Simulation summary

Q: What does PBEsol on HSE06 geometries give for substitutional Ta (Ta<sub>Si</sub>) in diamond cubic Si in Fd-3m, no. 227 (charge 0, spin 1/2, about D2d symmetry, nucleus: Si with 4 Si at 2.36 Å, 6.66 Å from the atom with the most spin, mean of 8 alike) (remark: the isotropic part lacks core polarization)?
A: The isotropic hyperfine interaction with the ²⁹Si nucleus is -3.58 MHz and the anisotropic ²⁹Si hyperfine constant b (A∥ = a + 2b) is -0.05 MHz.

Task: estimate the PBEsol on HSE06 geometries result for Cl on C's site next to interstitial O in 4H-SiC in P63mc (4H polytype, charge 0, spin 1/2, on the quasi-cubic site of C, about Cs symmetry, nucleus: Si with 4 C at 1.87 to 1.89 Å, 4.83 Å from the atom with the most spin, mean of 2 alike) (remark: the isotropic part lacks core polarization).
Answer: isotropic hyperfine interaction with the ²⁹Si nucleus -26.9 MHz and anisotropic ²⁹Si hyperfine constant b (A∥ = a + 2b) -1.26 MHz

Q: What does DD-PBE0 on HSE06 geometries give for a Hf dopant on a Si site paired with an O interstitial (Hf<sub>Si</sub>–O<sub>i</sub>) in α-quartz SiO<sub>2</sub> in P3<sub>2</sub>21, no. 154 (charge -1, spin 1/2, about C1 symmetry, nucleus: Si with 5 O at 1.65 to 1.79 Å, 1.79 Å from the atom with the most spin) (remark: the isotropic part lacks core polarization)?
A: The isotropic hyperfine interaction with the ²⁹Si nucleus is 52.6 MHz and the anisotropic ²⁹Si hyperfine constant b (A∥ = a + 2b) is -1.58 MHz.

Q: What does r2SCAN on HSE06 geometries give for a B dopant on a Si site paired with a C dopant on a Si site (B<sub>Si</sub>–C<sub>Si</sub>) in β-Si<sub>3</sub>N<sub>4</sub> (charge 0, spin 1/2, about C1 symmetry, nucleus: Si with 4 N at 1.72 to 1.73 Å, 1.72 Å from the atom with the most spin, the higher in isotropic coupling's size of 2 such) (remark: the isotropic part lacks core polarization)?
A: The isotropic hyperfine interaction with the ²⁹Si nucleus is 32.5 MHz and the anisotropic ²⁹Si hyperfine constant b (A∥ = a + 2b) is 0.47 MHz.